Calculated properties

DFT-r2SCAN predicts that TiPd3Zn2H (space group Cmmm) has a volume per atom of 13 Å³ per atom.
DFT-r2SCAN predicts that ZrSeS2 (space group P2_1/m) has a high-frequency relative permittivity of 8.20.
DFT-HSE06 gives MgHfN2 (space group I4_1/amd) a theoretical energy gap of 1.8 eV.
an independent-particle absorption spectrum (r2SCAN, shifted to HSE06's gap) gives NaCa4Nb3S12 (space group P2_1/c) (gap: HSE06, wavelength: 589, thickness: 500) a theoretical optical absorption edge minus bandgap of 0.01 eV, an optical constant n at 589 nm of 2.40 and a refractive-index anisotropy at 589 nm of 0.155.
r2SCAN+rVV10 predicts that Sc3In3SnSe7 (space group R3) has a static dielectric constant κ of 32.
DFT-r2SCAN predicts that Rh2Te3 (space group R-3c) has an E_form of -0.4 eV per atom.
DFT-PBEsol predicts that Li2ZnAl2O5 (space group Cc) has an E_form of -2.5 eV per atom.
DFT-HSE06 predicts that (NH4)3Si4H8Cl3 (space group P2) has a theoretical energy gap of 3.9 eV.
r2SCAN, for the best-conducting or the mean polarisation predicts that KRa3F6 (space group R-3m) has a ħω at interband Im ε = 1 (best-conducting or mean polarization) of 10.04 eV and a lowest plasmon resonance energy (max-conductivity or avg. polarization) of 1.42 eV.
r2SCAN, from the optical spectrum gives PdCu2Al6 (space group P-62m) a conduction-electron plasma energy of 6.72 eV.
DFT-r2SCAN gives In(SH)S (space group Pmn2_1) (remark: without LO-TO splitting) a highest optical phonon frequency at Γ of 2375 cm⁻¹.
r2SCAN+rVV10 predicts that RbAu(SeO4)2 (space group C2/m) has a theoretical energy gap of 1.9 eV.